| crystal | symmetry | theory | shear modulus (Hill average) [GPa] | Young's modulus (Hill average) [GPa] | Poisson's ratio (Hill average) | longitudinal speed of sound in a polycrystal [km/s] | transverse speed of sound in a polycrystal [km/s] | elastic Debye temperature [K] |
|---|---|---|---|---|---|---|---|---|
| YAuOS | Cmme, no. 67 | SevenNet-l3i5 (machine-learned potential) | 33.82 | 90.71 | 0.341 | 4.258 | 2.090 | 267.1 |